an O vacancy holding one H in amorphous In-Ga-Zn oxide (In:Ga:Zn = 2:3:1); HSE06 (remark: a learned potential made the glass; not checked against measurements; leaves out levels buried in the valence band; some of its traps are shallow in r2SCAN, and may ionise in a larger cell); standard deviation over sites of the occupied Kohn-Sham defect level, charge -1 0.41 eV
Zr<sub>2</sub>CuSi<sub>4</sub> (Cmcm, No. 63), DFT-r2SCAN optimised structure, c<sub>0</sub> < a<sub>0</sub> < b<sub>0</sub>; HSE06 + Boltzmann transport with a constant mean free path (remark: the same calculation in r2SCAN missed its lab check; a component's sign depends on the scattering that is assumed; so anisotropic that a polycrystal's value can lie far from the mean); 295 K ordinary Hall coeff. (low field, B along a, − for electrons, + for holes) 8.48 ×10⁻¹⁰ m³/C; ordinary R<sub>H</sub> at 295 K (H ∥ b, low-field limit, negative if electron-like) 0.994 ×10⁻¹⁰ m³/C; low-field ordinary Hall coefficient R<sub>H</sub> at 295 K for B ∥ c 11.0 ×10⁻¹⁰ m³/C; low-field ordinary Hall constant at 295 K, averaged over field directions (positive if hole-like) 6.82 ×10⁻¹⁰ m³/C
(111)-oriented CoSi<sub>2</sub> with a bare surface ending in the atomic planes Si, Co, Si, O atom (in C3H5O; bonded to C, and to Si of the surface) of reacted EtCOOH (split into C3H5O (on Co and Si) and OH (on Si)), adsorbate coverage of 0.91 per nm²; RPBE ΔSCF on r²SCAN+rVV10 geometries (remark: not checked against measurements; other products may be lower); core-level O 1s binding-energy shift (relative to O bonded to C in gaseous EtCOOH, after adding the adsorbate-free surface's work function) -1.21 eV
B2 RuAl (Pm-3m), Ti on Ru's site; PBEsol (remark: not checked against measurements); ΔE<sub>f</sub> at a hydrostatic volume change ΔV/V<sub>0</sub> = -1.5% 97 meV; ΔE<sub>f</sub> at a hydrostatic volume change ΔV/V<sub>0</sub> = +1.5% -97 meV; strain-induced change in formation energy, (001) biaxial strain of -2% 107 meV; strain-induced change in formation energy, (001) biaxial strain of +2% -161 meV; formation energy relative to the unstrained crystal at -1% strain under [100] uniaxial stress 20 meV; formation energy relative to the unstrained crystal at +1% strain under [100] uniaxial stress -26 meV